crystal  symmetry  case  theory  result
tetragonal MoAl  P4/nmm  -  PBEsol  density of states within about 0.4 eV of the Fermi level 0.532 states/eV per atom; shear modulus (Hill average) 106.3 GPa; Young's modulus (Hill average) 265.4 GPa; elastic constant C11 304.9 GPa; elastic constant C12 90.20 GPa; elastic constant C13 132.1 GPa
Sc6InGa  P4/mmm  Sn substituting for Ga, 1 in 4  PBEsol  density of states within about 0.4 eV of the Fermi level 1.389 states/eV per atom
orthorhombic Zr2Zn3Ga3  Pmmm  point defect Ge_Ga (next to 2 Ga, 6 Zn and 4 Zr), substituted fraction x = 1/12  PBEsol  density of states within about 0.4 eV of the Fermi level 0.262 states/eV per atom
rock-salt InAs  Fm-3m  point defect Na_In, substituted fraction x = 1/16  HSE06  density of states within about 0.4 eV of the Fermi level 0.469 states/eV per atom